Calculated properties

With PBEsol, we obtain for the (100) tetragonal LaIrGe$_2$Si surface in I4mm, no. 107 (4.4 Å thick film) a mean density of states in a window of roughly ±0.2 eV centred on E$_F$ of 0.675 states/eV per atom. With rVV10, we obtain for a two-dimensional structure of orthorhombic Sn$_3$CuO$_4$ in Amm2, no. 38 (2-layer stack) a mean density of states in a window of roughly ±0.2 eV centred on E$_F$ of 0.138 states/eV per atom. With HSE06, we obtain for the (101) tetragonal K$_2$MnCl$_4$Br$_2$ surface in I4/mmm, no. 139 (17.0 Å thick film) an average distance from each atom to its closest neighbor of 2.550 angstrom, a film thickness t from the outermost nuclear positions of 14.96 angstrom and a shortest interatomic distance d$_{min}$ of 2.268 angstrom. Calculations on Cd replacing Mg (CdMg) (site 1 of 2) in tetragonal Mg$_4$Sc$_5$Ni in P4/mmm, no. 123 (dopant: Cd, 25%) with WC yield a mean density of states in a window of roughly ±0.4 eV centred on E$_F$ of 1.003 states/eV per atom. With PBEsol, we obtain for the (010) monoclinic V$_3$S$_4$ surface in C2/m, no. 12 (6.4 Å thick film) (remark: not the ground state) a workfunction of 5.04 eV. Calculations on Ge replacing As (GeAs) in WZ AlAs (site fraction 1/24) with r²SCAN yield a lattice parameter a of 4.007 angstrom, a unit-cell parameter c of 6.595 angstrom, a doped-site bond distance d$_{avg}$, averaged over the 4 nearest neighbours of 2.439 angstrom and a volume change per atom of 0.231 %. With r²SCAN+rVV10, we obtain for Pb substituting for In in InFeF3 in Pm-3m (1 in 8) a spin polarization ratio near the Fermi energy of -97.87 %, a net spin magnetization integrated over the cell of 31 Bohr magnetons and a largest atomic spin magnetic moment of 3.513 Bohr magnetons. With r²SCAN, we obtain for the (100) tetragonal Sr$_2$CuCrO$_3$S surface in P4/nmm, no. 129 (3.9 Å thick film) a surface energy of 0.96 J m⁻². Calculations on a two-dimensional structure of rhombohedral SrS$_2$O$_6$ in R3, no. 146 (1 ML) with HSE06+D3 yield a calculated lowest direct bandgap of 7.498 eV. Calculations on Ta2NbW5Ge2Si14 in Amm2 (close pair) with HSE03 yield a mean density of states in a window of roughly ±0.4 eV centred on E$_F$ of 0.203 states/eV per atom. With PBEsol, we obtain for H replacing N (HN) (site 6 of 6) in trigonal HfZr$_4$NbN$_6$ in P3m1, no. 156 (site fraction 1/18) a mean density of states in a window of roughly ±0.4 eV centred on E$_F$ of 0.323 states/eV per atom. Calculations on a (10-11) thin film of Ta$_2$W$_3$Mo$_2$ (~11 Å thick, indexed on the ordered crystal's axes, outermost Ta replaced by Ti) with r²SCAN yield a mean density of states in a window of roughly ±0.2 eV centred on E$_F$ of 0.719 states/eV per atom. With r²SCAN+D4, we obtain for the (100) orthorhombic CsGaBr$_4$ surface in Pnma, no. 62 (12.2 Å thick film) (remark: doubtful: it includes the strain energy of another functional's geometry) a surface energy of 0.13 J m⁻². Calculations on neutral antisite Te on the vanadium sublattice (Te$_\text{V}$) in triclinic VPt$_2$S$_4$Te$_2$ in P-1, no. 2 (36-atom simulation cell) with vdW-DF yield a mean density of states in a window of roughly ±0.4 eV centred on E$_F$ of 0.295 states/eV per atom, a spin polarization ratio near the Fermi energy of 50.08 %, a net spin magnetization integrated over the cell of 4.777 Bohr magnetons and a largest atomic spin magnetic moment of 1.824 Bohr magnetons. Calculations on the (11-20) hexagonal Zr$_4$SiC$_2$P surface in P-6m2, no. 187 (8.4 Å thick film) with HSE12 yield a workfunction of 2.96 eV. With HISS, we obtain for the (010) orthorhombic Fe$_4$Co$_3$PtNi$_2$ surface in Amm2, no. 38 (5.4 Å thick film) a largest atomic spin magnetic moment of 3.421 Bohr magnetons. With HSE06, we obtain for Rh replacing Sn (RhSn) in Cu3Au-type Ni$_3$Sn (site fraction 1/8) a mean density of states in a window of roughly ±0.4 eV centred on E$_F$ of 0.592 states/eV per atom. With WC, we obtain for tetragonal Ca$_2$Sn$_2$Se$_3$S in I4/mmm, no. 139 an E$_{mix}$ (ref. CaSnS$_2$ and CaSnSe$_2$, both P4/mmm) of 4.165 meV/atom. With r²SCAN, we obtain for monoclinic Ni$_6$Cu$_4$AlGa in C2/m, no. 12 a mean density of states in a window of roughly ±0.4 eV centred on E$_F$ of 0.455 states/eV per atom. With HSE06, we obtain for Pd substituting for Zn in Y5Zn2Bi in I4/mcm (1 in 8) (remark: doubtful: it includes the strain energy of another functional's geometry) a ΔE$_{sub}$ of -1.38 eV. Calculations on the (10-10) rhombohedral Sc$_4$PtNi$_2$Au surface in R-3m, no. 166 (5.3 Å thick film) with HSE06 yield a calculated E$_{gap}$ of 0.00 eV. Calculations on a neutral Ge monovacancy (VGe) in tetragonal HfFe$_4$Ge$_2$ in P4$_2$/mnm, no. 136 (relative to the pure elements, supercell of 28 atoms) with r²SCAN yield a formation energy E$_f$ of 2.07 eV. With PBEsol, we obtain for the (11-20) rhombohedral Au$_2$AgCuIn surface in R3m, no. 160 (8.9 Å thick film) (remark: doubtful) a mean density of states in a window of roughly ±0.2 eV centred on E$_F$ of 0.323 states/eV per atom. Calculations on monoclinic SrCuMnSe$_3$ in P2$_1$/m, no. 11 with PBEsol+DMFT yield a calculated E$_{gap}$ of 0.00 eV. Calculations on a neutral Ti vacancy (site 1 of 3) in LiTi3O6 in R3 (40-atom cell, from the pure elements) with mBEEF (remark: doubtful: it includes the strain energy of another functional's geometry) yield a formation energy E$_f$ of 2.94 eV. Calculations on a neutral In monovacancy (VIn) (4-fold site) in rhombohedral MgSnIn$_4$Se$_8$ in R3m, no. 160 (relative to the pure elements, supercell of 28 atoms) with optB88-vdW (remark: doubtful: it includes the strain energy of another functional's geometry) yield a formation energy E$_f$ of 0.27 eV. Calculations on orthorhombic MnRhP in Pnma, no. 62 with r²SCAN yield a volume of 13.4 A^3/atom. With optB88-vdW, we obtain for tetragonal Hf$_6$TiN$_7$ in I4/mmm, no. 139 a mean density of states in a window of roughly ±0.4 eV centred on E$_F$ of 0.342 states/eV per atom. Calculations on N replacing O (NO) (4-fold site) in rhombohedral Ni$_3$O$_8$ in R-3, no. 148 (site fraction 1/24) with r²SCAN (remark: not the ground state) yield a lattice parameter a of 6.583 angstrom, a unit-cell parameter c of 7.955 angstrom, an average distance from the dopant site to its nearest neighbor of 1.358 angstrom and a volume change per atom of -0.798 %. Calculations on a (100) thin film of BaAuNiSn$_2$ (~9 Å thick, indexed on the ordered crystal's axes, outermost Sn replaced by Si) with HSE12s yield a mean density of states in a window of roughly ±0.2 eV centred on E$_F$ of 0.529 states/eV per atom. Calculations on hexagonal Mo$_2$CSi in P-6m2, no. 187 with HSEsol yield a mean density of states in a window of roughly ±0.4 eV centred on E$_F$ of 0.338 states/eV per atom. With LDA, we obtain for the (110) tetragonal HgGeSb$_2$ surface in I-42d, no. 122 (11.2 Å thick film) a calculated lowest direct bandgap of 0.286 eV.